Calculated properties

We ran MACE-MPA-0 (machine-learned potential) on the (311) face of cubic Mn3Pt (Pm-3m) (film 4.3 angstroms in thickness) and found that its surface energy is 1.99 J/m2.

We ran DFT (r2SCAN) on Ta4Nb5 (I4/mmm) and found that its formation energy is 0.00 eV/atom.

We ran DFT (PBEsol) on a neutral Cd antisite on the Hg site (site 1 of 2) in triclinic CdHgZnSe3 (P1) (24-atom simulation cell, with respect to the elemental phases) and found that its formation energy is -0.76 eV.

We ran r²SCAN+D3(BJ) on a sheet of V2Pt3S3Se7 (Cm) (1 layer) and found that its largest spin moment on one atom is 1.256 μB.

When a Zr dopant on a Ti site (next to 4 Co, 4 Mo and 6 Ti) in tetragonal Ti4MoCo3 (P4/mmm) (1 out of 16) is calculated with DFT (PBEsol), the substitution energy is 0.56 eV.

We ran DFT (r2SCAN) on a neutral Ba interstitial in Ba4CaAl5Sn (P-6m2) (33-atom cell) and found that its largest shift of a host atom is 2.119 Å.

We ran hybrid DFT (HSE06) on rhombohedral Ti3AgTe6 (R-3) and found that its calculated band gap is 0.00 eV.

We ran DFT (PBEsol) on the (100) face of tetragonal UPd2Ge2 (I4/mmm) (film 4.1 angstroms in thickness) (remark: not the ground state) and found that its density of states within about 0.2 eV of the Fermi level is 1.703 states/eV per atom and its spin polarisation near the Fermi level is 58.81 %.

We ran rVV10 on the neutral Te vacancy (site 3 of 4) in trigonal TaWSe2Te2 (P3m1) (36-atom simulation cell, with respect to the elemental phases) and found that its formation energy is 2.37 eV.

We ran hybrid DFT (HSE06) on a Pb dopant on a Ga site in tetragonal ordered In0.75Ga0.25N (P-4m2) (1 out of 8) (remark: doubtful: the moment doesn't fit the electron count, so bands are partly filled on this k-mesh) and found that its calculated widest gap near the Fermi level is 0.441 eV, its calculated gap between filled and empty levels is 0.000 eV, its net spin moment of the cell is 0.750 μB and its largest spin moment on one atom is 0.098 μB.

When tetragonal Pb4MgSeS4 (I4/m) is calculated with DFT (PBEsol), the formation energy is -0.69 eV/atom.

We ran hybrid DFT (HSE06) on the (11-20) face of rhombohedral La2Rh (R-3m) (film 6.4 angstroms in thickness) and found that its work function is 2.77 eV.

We ran r²SCAN+SOC on Pd substituting for Pt (next to 6 Al and 3 Zr) in ZrPtAl (P-62c) (1 in 12) and found that its density of states within about 0.4 eV of the Fermi level is 0.414 states/eV per atom.

When hexagonal Nb2V3Rh (P63/mmc) is calculated with hybrid DFT (HSE06), the density of states within about 0.4 eV of the Fermi level is 0.690 states/eV per atom, the shear modulus (Hill average) is 87.21 GPa, the Young's modulus (Hill average) is 232.2 GPa, the elastic constant C11 is 340.2 GPa, the elastic constant C12 is 163.3 GPa and the elastic constant C13 is 167.9 GPa.

We ran DFT (PBEsol) on the (001) face of cubic MnGa12 (Im-3) (film 11.2 angstroms in thickness) and found that its work function is 4.15 eV.

When the (11-20) face of trigonal KCaSbI6 (P312) (film 11.8 angstroms in thickness) is calculated with hybrid DFT (HSE06), the calculated band gap is 2.75 eV.